Simulation summary

CH2CH2I on Ru(0001) with 5.9 preadsorbed CH3 per nm², surface cell area 1.02 nm² by rev-vdW-DF2 (remark: an adsorbed state may be short-lived) => shortest C–Ru bond length between adsorbate and surface 2.19 Å, shortest I–Ru bond length between adsorbate and surface 2.66 Å, longest C–H bond in the adsorbed species 1.14 Å, C–C bond length in the adsorbate 1.50 Å, adsorbate C–I bond length 2.25 Å